DFT results

Crystal  Symmetry  Functional  Remark  ZrAuGaSn–ZrCuGaSn mixing energy (Pmmm endmembers as reference) [meV/atom]
Zr3CuAu2Ga3Sn3  P-1  DFT (LDA)  doubtful: it includes the strain energy of another functional's geometry  4.558
Zr3Cu2AuGa3Sn3  P-1, No. 2  optB88-vdW  doubtful: it includes the strain energy of another functional's geometry  4.163